At the r²SCAN, against HSE06's band edges level, the Ni$_{Cu}$ defect in CuMgZnAlS$_{4}$ [No. 82] shows a defect's donor level, below the conduction-band bottom of 2.29 eV, a defect's acceptor level, above the valence-band top of 2.76 eV, a defect's deepest level, from the nearer band edge of 1.03 eV, a peak energy of the acceptor's emission of 2.02 eV and a defect's classical barrier to capture of 3.81 eV.
At the r²SCAN, against HSE06's band edges level, the H$_{i}$ defect in chalcopyrite LiGaTe$_{2}$ shows a defect's donor level, below the conduction-band bottom of 1.37 eV, a defect's acceptor level, above the valence-band top of 1.16 eV, a defect's deepest level, from the nearer band edge of 1.16 eV and a formation energy of interstitial H⁺ at the valence-band top of 0.85 eV.
At the r²SCAN, against HSE06's band edges level, the H$_{i}$ defect in AgAl$_{5}$S$_{8}$ [No. 212] shows a defect's donor level, below the conduction-band bottom of 1.05 eV, a defect's acceptor level, above the valence-band top of 1.14 eV, a defect's deepest level, from the nearer band edge of 1.05 eV and a formation energy of interstitial H⁺ at the valence-band top of 0.45 eV.
According to r²SCAN, against HSE06's band edges, Ga on Ge's site in GeO [P212121] has a defect's donor level, below the conduction-band bottom of 1.41 eV, a defect's deepest level, from the nearer band edge of 0.60 eV and a dopant acceptor level above the valence-band top of 0.60 eV.
According to r²SCAN+rVV10, against HSE06's band edges, the N$_{O}$ defect in LaAgOS [No. 129] has a defect's donor level, below the conduction-band bottom of 1.93 eV, a dopant acceptor level above the valence-band top of 0.48 eV and a defect's deepest level, from the nearer band edge of 0.48 eV.
At the r²SCAN, against HSE06's band edges level, the H$_{i}$ defect in La$_{2}$Be$_{2}$O$_{5}$ [No. 15] shows a defect's donor level, below the conduction-band bottom of 1.90 eV, a defect's acceptor level, above the valence-band top of 3.77 eV, a defect's deepest level, from the nearer band edge of 1.90 eV and a formation energy of interstitial H⁺ at the valence-band top, from H2 gas of -2.07 eV.
At the r²SCAN, against HSE06's band edges level, interstitial H in Ag2CdSiSeS3 [Cm] shows a defect's donor level, below the conduction-band bottom of 0.54 eV, a defect's deepest level, from the nearer band edge of 0.54 eV, a defect's acceptor level, above the valence-band top of 1.32 eV and a formation energy of interstitial H⁺ at the valence-band top of 0.50 eV.
According to r²SCAN, against HSE06's band edges, the Ag$_{i}$ defect in calcium-ferrite-type CaGa$_{2}$O$_{4}$ has a defect's donor level, below the conduction-band bottom of 0.50 eV, a defect's deepest level, from the nearer band edge of 1.47 eV and a defect's acceptor level, above the valence-band top of 4.58 eV.
At the r²SCAN+rVV10, against HSE06's band edges level, Ge on As's site in As2Te2S [R-3m] shows a defect's donor level, below the conduction-band bottom of 0.82 eV, a dopant acceptor level above the valence-band top of 0.19 eV and a defect's deepest level, from the nearer band edge of 0.19 eV.
At the r²SCAN+rVV10, against HSE06's band edges level, the H$_{i}$ defect in CuGe$_{2}$BP$_{4}$ [No. 82] shows a defect's donor level, below the conduction-band bottom of 0.26 eV, a defect's acceptor level, above the valence-band top of 0.51 eV, a defect's deepest level, from the nearer band edge of 0.26 eV and a formation energy of interstitial H⁺ at the valence-band top of 1.56 eV.
According to r²SCAN, against HSE06's band edges, interstitial Cl in Al3BO6 [Pnma] has a defect's donor level, below the conduction-band bottom of 4.55 eV, a defect's acceptor level, above the valence-band top of 3.02 eV and a defect's deepest level, from the nearer band edge of 3.02 eV.
According to r²SCAN+rVV10, against HSE06's band edges, the H$_{i}$ defect in ordered WSe$_{1.5}$S$_{0.5}$ [No. 62] has a defect's donor level, below the conduction-band bottom of 0.35 eV, a defect's deepest level, from the nearer band edge of 0.35 eV and a formation energy of interstitial H⁺ at the valence-band top of 1.03 eV.